Relaxed structures from a DFT study of interstitial Ar in YAl3N4 (Cm)

They can include metastable forms and reference structures, such as a clean host or a free molecule. Learned potentials proposed many of the starting structures, and made any amorphous part.

A periodic cell (Al27ArN36Y9, charge +3, net moment 1 μB), relaxed in HSE06 with forces of up to 0.17 eV/Å left:
73
Lattice="0 -9.8123 0 9.1326 0 5.0285 -8.6343 -4.9061 5.0669" pbc="T T T"
Y -0.047 -6.53 0.041
Y -0.079 -9.821 0.074
Y -0.024 -3.223 0.052
N 0.102 -8.155 1.415
N 0.106 -4.904 1.393
N 0.164 -1.617 1.433
N 2.763 -3.259 1.626
N 2.748 -0.061 1.613
Al 1.831 -1.658 2.211
Al 1.533 -8.658 2.361
Al 1.552 -4.462 2.358
Al -1.325 -11.412 2.541
Al 4.591 -9.802 2.541
Al 4.565 -3.272 2.535
Al -1.368 -8.111 2.572
Al -1.364 -4.89 2.552
Al 5.35 -6.511 2.993
N -1.296 -9.773 3.525
N -1.245 -6.496 3.541
N -1.184 -3.254 3.481
N 4.667 -1.63 3.523
N 4.742 -8.179 3.587
N 4.745 -4.864 3.616
N -4.256 -12.33 3.843
N -4.653 -9.646 3.82
N 7.198 -9.79 4.002
N -4.729 -6.565 4.003
N 7.092 -6.498 4.002
N 7.205 -3.206 3.995
N 1.224 -11.41 4.077
N 1.223 -8.208 4.111
N 1.269 -4.855 4.125
Al -5.585 -8.168 4.356
N -4.578 -3.719 4.356
Al 6.298 -1.587 4.483
Al 0.267 -9.813 4.621
Al 6.342 -8.233 4.613
Al 0.341 -6.516 4.589
Al -5.698 -5.091 4.618
Al 6.343 -4.76 4.63
Al 0.347 -3.224 4.602
Y 3.171 -11.443 5.096
Y -2.884 -9.896 5.087
Y 3.201 -8.188 5.138
Y -2.809 -6.536 5.117
Y -2.59 -13.083 5.193
Y 3.232 -4.796 5.192
Ar -5.688 -11.464 6.362
N -2.667 -8.22 6.418
N 3.309 -6.507 6.415
N -2.449 -11.428 6.498
N 6.097 -11.327 6.462
N 3.35 -9.884 6.549
N 0.02 -9.742 6.545
N 6.058 -8.053 6.536
N -2.593 -4.959 6.509
N 0.044 -6.537 6.56
N 6.028 -4.835 6.582
N 0.058 -3.29 6.552
N 3.408 -3.117 6.648
Al 5.226 -9.639 7.092
Al 5.255 -3.15 7.068
Al -0.75 -11.411 7.175
Al -0.974 -8.146 7.168
Al 5.011 -6.47 7.194
Al -0.903 -4.932 7.211
Al 1.656 -9.678 7.461
Al 1.779 -6.517 7.51
Al 1.75 -3.308 7.542
Al 3.57 -11.166 8.186
N 1.751 -11.382 8.364
N 1.892 -8.137 8.489
N 1.882 -4.915 8.544

A periodic cell (Al27ArN36Y9, charge +2), relaxed in HSE06 with forces of up to 0.23 eV/Å left:
73
Lattice="0 -9.8123 0 9.1326 0 5.0285 -8.6343 -4.9061 5.0669" pbc="T T T"
N -0.451 -4.779 1.083
N 0.049 -1.4 1.322
N 0.207 -7.864 1.432
N 1.406 -6.837 1.531
Al 1.23 -4.858 2.006
Al 1.756 -1.701 2.031
Al 1.819 -8.443 2.286
Al -1.359 -11.37 2.487
Al -1.362 -8.041 2.542
Al -1.51 -4.845 2.568
N -1.234 -9.71 3.458
N 4.887 -8.166 3.476
N -1.262 -6.467 3.543
N -1.27 -3.189 3.497
N 4.898 -1.602 3.511
N 5.123 -4.897 3.729
Al -5.478 -11.433 3.795
N -4.639 -9.787 3.864
N 1.183 -4.871 3.867
N -4.658 -3.255 3.904
N 1.273 -1.651 3.909
N -4.699 -6.576 3.976
N 1.302 -8.227 4.057
Al -5.661 -8.206 4.406
Al -5.527 -4.918 4.443
Al 0.391 -9.832 4.469
Al 0.386 -6.52 4.478
Al 0.365 -3.255 4.457
Al 6.435 -8.262 4.6
Al 6.454 -1.494 4.616
Y 3.246 -4.883 4.819
Al 6.664 -4.851 4.877
Y 3.244 -1.623 4.942
Y 3.302 -8.137 5.005
Y -8.544 -7.954 5.016
Y -8.523 -14.484 5.099
Y -2.755 -13.053 5.106
Y -2.72 -9.81 5.077
Y -2.784 -6.582 5.127
N -6.444 -8.275 6.209
N 3.398 -3.304 6.248
N 3.463 -9.803 6.283
N 3.37 -6.447 6.28
N -2.275 -11.432 6.383
N 0.22 -9.818 6.43
N -2.346 -8.218 6.4
N -2.512 -4.905 6.397
N 0.191 -3.335 6.448
N 6.079 -8.127 6.524
N 0.177 -6.493 6.469
N 6.045 -1.606 6.542
Ar -4.978 -10.748 6.577
N -5.793 -4.949 6.568
N 5.961 -4.903 6.68
Al -0.566 -11.477 7.003
Al 5.135 -9.745 7.072
Al -0.609 -8.161 7.061
Al -0.8 -4.912 7.125
Al 5.063 -3.294 7.07
Al 5.003 -6.503 7.152
Al 1.922 -9.752 7.297
Al 1.91 -3.364 7.334
Al 1.907 -6.495 7.399
Al -3.92 -4.907 7.573
Al -3.007 -11.411 8.035
Al -3.08 -8.178 8.038
N 1.963 -11.45 8.173
N 1.93 -8.176 8.288
N 2.001 -4.906 8.463
N -1.38 -11.522 9.009
N -1.4 -8.07 8.999
N -1.276 -4.872 9.052
Y 0.606 -11.303 9.884

A periodic cell (Al27ArN36Y9, charge +3, net moment 1 μB), relaxed in DD-RSH-CAM with forces of up to 0.28 eV/Å left:
73
Lattice="0 -9.8123 0 9.1326 0 5.0285 -8.6343 -4.9061 5.0669" pbc="T T T"
Y -0.041 -6.526 0.044
Y 0.003 -3.22 0.05
Y -0.072 -9.816 0.076
N 0.097 -8.15 1.417
N 0.103 -4.897 1.398
N 0.159 -1.615 1.435
N 2.74 -0.059 1.624
N 2.756 -3.25 1.738
Al 1.821 -1.651 2.23
Al 1.525 -8.655 2.365
Al 1.527 -4.451 2.391
Al -1.318 -11.413 2.55
Al 4.609 -9.793 2.557
Al -1.371 -8.112 2.573
Al -1.366 -4.886 2.558
Al 4.565 -3.258 2.554
Al 5.37 -6.501 3.005
N -1.299 -9.77 3.529
N -1.257 -6.499 3.544
N -1.186 -3.252 3.495
N 4.689 -1.612 3.538
N 4.755 -8.169 3.594
N 4.771 -4.853 3.623
N -4.284 -12.357 3.833
N -4.632 -9.664 3.81
N 7.206 -9.786 4.009
N -4.721 -6.575 3.979
N 7.099 -6.499 4.005
N 7.227 -3.202 4.007
N 1.209 -11.403 4.096
N 1.218 -8.206 4.114
N 1.244 -4.862 4.147
Al -5.57 -8.173 4.223
N -4.555 -3.775 4.297
Al 6.312 -1.585 4.492
Al 0.261 -9.81 4.622
Al 6.348 -8.232 4.618
Al 0.326 -6.519 4.591
Al -5.704 -5.113 4.586
Al 6.356 -4.752 4.635
Al 0.338 -3.221 4.62
Y 3.17 -11.451 5.087
Y -2.876 -9.869 5.106
Y 3.202 -8.2 5.13
Y -2.82 -6.513 5.122
Y -2.609 -13.065 5.188
Y 3.23 -4.819 5.166
Ar -5.684 -11.46 6.371
N -2.67 -8.192 6.429
N 3.31 -6.519 6.405
N -2.452 -11.414 6.498
N 6.096 -11.341 6.465
N 3.351 -9.896 6.546
N 0.008 -9.741 6.546
N 6.055 -8.064 6.537
N -2.593 -4.935 6.509
N 0.035 -6.534 6.563
N 6.039 -4.835 6.58
N 0.056 -3.285 6.566
N 3.398 -3.147 6.614
Al 5.23 -9.662 7.077
Al 5.239 -3.157 7.06
Al -0.755 -11.412 7.173
Al -0.979 -8.135 7.179
Al 5.018 -6.465 7.174
Al -0.909 -4.921 7.216
Al 1.652 -9.697 7.44
Al 1.771 -6.515 7.486
Al 1.757 -3.314 7.531
Al 3.567 -11.162 8.208
N 1.755 -11.389 8.362
N 1.89 -8.146 8.454
N 1.881 -4.928 8.536

A periodic cell (Al27ArN36Y9, charge +2), relaxed in DD-RSH-CAM:
73
Lattice="0 -9.8123 0 9.1326 0 5.0285 -8.6343 -4.9061 5.0669" pbc="T T T"
N -0.448 -4.788 1.087
N 0.04 -1.409 1.322
N 0.198 -7.873 1.432
N 1.39 -6.845 1.536
Al 1.223 -4.866 2.008
Al 1.744 -1.704 2.026
Al 1.806 -8.445 2.285
Al -1.361 -11.374 2.49
Al -1.361 -8.047 2.544
Al -1.51 -4.85 2.565
N -1.231 -9.716 3.465
N 4.896 -8.164 3.487
N -1.26 -6.473 3.543
N -1.266 -3.196 3.497
N 4.909 -1.598 3.516
N 5.123 -4.895 3.72
Al -5.471 -11.429 3.78
N -4.639 -9.784 3.863
N 1.186 -4.871 3.867
N -4.653 -3.251 3.898
N 1.272 -1.652 3.906
N -4.696 -6.572 3.975
N 1.303 -8.229 4.056
Al -5.668 -8.202 4.401
Al -5.526 -4.914 4.431
Al 0.393 -9.831 4.469
Al 0.387 -6.518 4.473
Al 0.368 -3.256 4.452
Al 6.439 -8.259 4.604
Al 6.458 -1.491 4.62
Y 3.25 -4.881 4.826
Al 6.651 -4.853 4.873
Y 3.247 -1.623 4.938
Y 3.302 -8.13 5.004
Y -8.547 -7.961 5.017
Y -8.519 -14.495 5.095
Y -2.752 -13.05 5.105
Y -2.72 -9.806 5.082
Y -2.779 -6.575 5.131
N -6.456 -8.279 6.204
N 3.462 -9.801 6.284
N 3.372 -6.446 6.282
N 3.397 -3.299 6.251
N -2.274 -11.429 6.386
N 0.225 -9.816 6.432
N -2.341 -8.212 6.404
N -2.509 -4.899 6.401
N 0.193 -3.33 6.449
N 6.045 -11.414 6.546
N 6.078 -8.128 6.528
N 0.18 -6.49 6.47
Ar -4.99 -10.765 6.57
N -5.802 -4.949 6.574
N 5.963 -4.901 6.679
Al -0.566 -11.473 6.993
Al 5.132 -9.741 7.073
Al -0.605 -8.156 7.052
Al -0.797 -4.908 7.127
Al 5.062 -3.294 7.067
Al 5.003 -6.5 7.151
Al 1.924 -9.754 7.301
Al 1.909 -3.358 7.336
Al 1.91 -6.494 7.398
Al -3.906 -4.903 7.583
Al -3.006 -11.411 8.034
Al -3.072 -8.175 8.04
N 1.967 -11.447 8.182
N 1.93 -8.174 8.285
N 2.006 -4.903 8.458
N -1.387 -11.516 9.007
N -1.405 -8.072 9
N -1.274 -14.681 9.056
Y 0.598 -11.32 9.889
